GGA-PBEsol gives CoRh in P3m1 a mean density of states in a window of roughly ±0.4 eV centred on EF of 1.274 states/eV per atom, a spin polarization around the Fermi energy of -12.66 %, a G_VRH of 119.3 GPa, a Young's modulus (Voigt–Reuss–Hill average) of 310.0 GPa, a c11 of 448.1 GPa and a c12 of 173.2 GPa.
r²SCAN predicts that a Co substitutional on Fe (Co_Fe) in FeRuSi in Cmcm (doped with 25% cobalt) has a mean density of states in a window of roughly ±0.4 eV centred on EF of 0.624 states/eV per atom, a spin polarization around the Fermi energy of -43.57 %, a total spin magnetic moment of the cell of 10.03 μB and a maximum local spin moment of 2.551 μB.